Computed values

According to r2SCAN+rVV10, Al4La (space group I4/mmm) has a bulk modulus B of 74 GPa.
According to r²SCAN, B20 NiSi (space group P213) has a crystal density of 6.48 g/cc, a ΔE vs. competing phases of 108 meV atom⁻¹, a cohesive energy of the solid of 5.03 eV per atom and an electronic DOS g(E_F) of 0.30 per eV per atom. As measured, NiSi (Pnma) has a density of 5.92 g/cm³.
At the r²SCAN level, the (210) surface of TaW (space group Fd-3m) shows a γ_surf of 3.40 J/m².
According to r2SCAN+rVV10, SrSb2O4 (space group C2/m) has a crystal density of 5.21 g/cc, a ΔE vs. competing phases of 2 meV atom⁻¹ and a cohesive energy of the solid of 4.73 eV per atom.